Compound	Symmetry	Case	Theory	Remark	Result
MnPd2Li	Fm-3m	neutral point defect V_Li, 32-atom supercell	r²SCAN	doubtful	total spin moment ms of the cell 36.96 Bohr magnetons
LiOH	-	neutral point defect V_Li in a sheet, 24-atom supercell	SCAN	-	total spin moment ms of the cell 1 Bohr magnetons; maximum local spin moment 0.208 Bohr magnetons
Na2NiO2	P-3m1	neutral point defect V_Ni, 35-atom supercell	GGA-PBEsol	doubtful: the moment doesn't fit the electron count, so bands are partly filled on this k-mesh	total spin moment ms of the cell 5.775 Bohr magnetons; maximum local spin moment 0.674 Bohr magnetons
C	-	point defect B_C in a sheet, x_B = 3.12%	HSE	-	total spin moment ms of the cell 1 Bohr magnetons; maximum local spin moment 0.129 Bohr magnetons
Be<sub>3</sub>ZnTe<sub>4</sub>	R3m, No. 160	silver substitutional on beryllium (site 1 of 3), substitution level 1/12	PBE0	doubtful	total spin moment ms of the cell 0.000 Bohr magnetons; maximum local spin moment 0.000 Bohr magnetons
ordered In0.5Ga0.5Te	P-6m2	point defect Pb_Ga, 1 out of 8	PBE+D3(BJ)	doubtful: the moment doesn't fit the electron count, so bands are partly filled on this k-mesh	total spin moment ms of the cell 0.557 Bohr magnetons; maximum local spin moment 0.074 Bohr magnetons
ordered BiGa0.5Al0.5O3	R3	point defect Ti_Bi (site 1 of 2), 1 out of 8	r²SCAN	-	total spin moment ms of the cell 1 Bohr magnetons; maximum local spin moment 0.707 Bohr magnetons
ordered Ge1.5Si1.5N4	R3	neutral point defect V_N (next to 1 Ge and 2 Si), 28-atom supercell	mBJ	-	total spin moment ms of the cell 1 Bohr magnetons; maximum local spin moment 0.232 Bohr magnetons
Li2HfWO6	R3	point defect Nb_Hf, 1 out of 4	GGA-PBE	doubtful	total spin moment ms of the cell 0.331 Bohr magnetons; maximum local spin moment 0.072 Bohr magnetons
ordered Ge0.25Si0.75O2	C2	neutral point defect V_Si (site 2 of 2), 24-atom supercell	PBE+D3(BJ)	-	total spin moment ms of the cell 4 Bohr magnetons; maximum local spin moment 0.586 Bohr magnetons
Al3NPAs	Imm2	neutral point defect As_i, 30-atom supercell	mBJ	-	total spin moment ms of the cell 1 Bohr magnetons; maximum local spin moment 0.306 Bohr magnetons
TiSn2Se6	P-3m1	Bi substituting for Sn, 1 in 8	PBE+D3(BJ)	doubtful	total spin moment ms of the cell 0.417 Bohr magnetons; maximum local spin moment 0.017 Bohr magnetons
ordered Si0.5Ge2.5N4	Pm	point defect Sb_Ge (site 5 of 5), 1 out of 10	r²SCAN	doubtful	total spin moment ms of the cell 0.333 Bohr magnetons; maximum local spin moment 0.068 Bohr magnetons
Cs2PtI6	Fm-3m	point defect Ga_Pt, 1 out of 4	LDA	doubtful	total spin moment ms of the cell 0.499 Bohr magnetons; maximum local spin moment 0.029 Bohr magnetons
ordered SbSBr0.5I0.5	-	point defect Se_I in a sheet, x_Se = 16.7%	GGA-PBEsol	-	total spin moment ms of the cell 1 Bohr magnetons; maximum local spin moment 0.215 Bohr magnetons
monoclinic YNbO4	-	neutral point defect V_Y, 24-atom supercell	optB86b-vdW	-	total spin moment ms of the cell 2.996 Bohr magnetons; maximum local spin moment 0.449 Bohr magnetons
MgSb2O6	P4_2/mnm	point defect N_O (site 1 of 2), 1 out of 24	GGA-PBEsol	-	total spin moment ms of the cell 1 Bohr magnetons; maximum local spin moment 0.643 Bohr magnetons
ordered Hf0.25Ti0.75O2	Cmmm	neutral point defect V_Ti (site 2 of 2), 24-atom supercell	optB88-vdW	doubtful: the moment doesn't fit the electron count, so bands are partly filled on this k-mesh	total spin moment ms of the cell 3.638 Bohr magnetons; maximum local spin moment 0.330 Bohr magnetons
TlGeI3	Cmcm	neutral Ge-on-I antisite (site 2 of 2), 30-atom cell	optB86b-vdW	-	total spin moment ms of the cell 0.998 Bohr magnetons; maximum local spin moment 0.191 Bohr magnetons
zinc-blende InP	-	neutral point defect V_In, 32-atom supercell	GGA-PBE	doubtful: the moment doesn't fit the electron count, so bands are partly filled on this k-mesh	total spin moment ms of the cell 1.889 Bohr magnetons; maximum local spin moment 0.130 Bohr magnetons
Na2CrO4	Cmcm	neutral point defect Li_i, 28-atom supercell	r²SCAN+rVV10	-	total spin moment ms of the cell 1 Bohr magnetons; maximum local spin moment 0.623 Bohr magnetons
Li2NbSbO6	R3	point defect Ni_Li (6-fold site), 1 out of 8	GGA-PBE	doubtful: the moment doesn't fit the electron count, so bands are partly filled on this k-mesh	total spin moment ms of the cell 1.889 Bohr magnetons; maximum local spin moment 1.482 Bohr magnetons
NiO	R-3m	neutral O interstitial, 28-atom cell	GGA-PBEsol	-	total spin moment ms of the cell 0.001 Bohr magnetons; maximum local spin moment 1.219 Bohr magnetons
ordered W0.5Mo0.5SSe	P3m1	neutral point defect S_W, 24-atom supercell	HSE	doubtful	total spin moment ms of the cell 0.500 Bohr magnetons; maximum local spin moment 0.108 Bohr magnetons